DFT results

Cs3Ho2TmTe6 (C2/m)
functional: r²SCAN+rVV10
VB1–VB2 splitting: 0.00 eV

C16H14BrNO2S2 (P-1)
functional: r²SCAN+rVV10
VB1–VB2 splitting: 0.03 eV

KTlCdSe2 (C2/m)
functional: r²SCAN+rVV10
VB1–VB2 splitting: 0.55 eV

ScIn3F6 (I4/m)
functional: r2SCAN meta-GGA
VB1–VB2 splitting: 0.98 eV

RbMgScCl6 (P-31c)
functional: r²SCAN+rVV10
VB1–VB2 splitting: 0.00 eV

K3BaCu7S6 (C2/m)
functional: r2SCAN meta-GGA
VB1–VB2 splitting: 0.00 eV

potassium lutetium double molybdate (Pbcn)
functional: r2SCAN meta-GGA
VB1–VB2 splitting: 0.00 eV

Rb3Sr2PaSe6 (C2/m)
functional: r²SCAN+rVV10
VB1–VB2 splitting: 0.08 eV